DFT results

1. P_Ti substitutional defect in amorphous Ti47N33O20, mean over sites: PBEsol on r2SCAN geometries (remark: not checked against measurements; a learned potential made the glass; sites were chosen for an easy hop of the host's atom) ΔE‡ for the hop into a neighboring Ti vacancy 1.05 eV